Calculated properties

* Mn$_3$Ga (space group Fm-3m): r2SCAN V/N 14.6 Å3/atom